formula; space group; case; measured; theory; calculated electronic band gap [eV]
Ca2Cu3O5; Cmmm; (100) surface, 5.8 Å film; -; HISS; 0.0
Cd₂MgSe₃; C2/m; (100) slab, film thickness 11.8 Å; -; HISS+SOC; 1.9
SnPd₂; Pnma; (010) slab, film thickness 8.7 Å; bulk SnPd2 (C37, Pnma): band gap 0 eV (a metal, no gap); HSE06; 0.0
L12 Pd₃Fe; -; (311) slab, film thickness 5.8 Å; bulk Pd3Fe (Pm-3m): band gap 0 eV (a metal, no gap); HSE03; 0.0